Compound	Symmetry	Case	Functional	Remark	Highest optical phonon frequency at Γ [cm-1]
YCu	Pm-3m	-	PET-MAD-S 1.6 (machine-learned potential)	without LO-TO splitting	142
CdZnAsI	R3m	-	PET-MAD-S 1.6+D3(BJ) (machine-learned potential)	without LO-TO splitting	268
TiWO5	I4mm	-	MACE-MPA-0 (machine-learned potential)	without LO-TO splitting	919
YAlO3	R32	-	DFT-PBEsol	without LO-TO splitting	695
Ba2ZrTiO6	Amm2	-1% biaxial strain in the (100) plane	DFT-PBE	without LO-TO splitting	670
HfTi5C3N3	Cm	-	PET-MAD-S 1.6 (machine-learned potential)	without LO-TO splitting	713
Ga2InSbAs2	P3m1	-	PET-OMAD-S (machine-learned potential)	without LO-TO splitting	241
PbHgTe2	P3m1	-	DFT-PBEsol	without LO-TO splitting	134
Cu2InSb	Pmma	-	MACE-MPA-0 (machine-learned potential)	without LO-TO splitting	213
Pt2In3	P-3m1	-	CHGNet 0.3.0 (machine-learned potential)	without LO-TO splitting	104
ordered Mg0.75Zn0.25O	Cmmm	-	DFT-PBE	without LO-TO splitting	542
NbAlN2	P-3m1	(0001) plane strained biaxially by +2.4%	DFT-PBE	without LO-TO splitting	653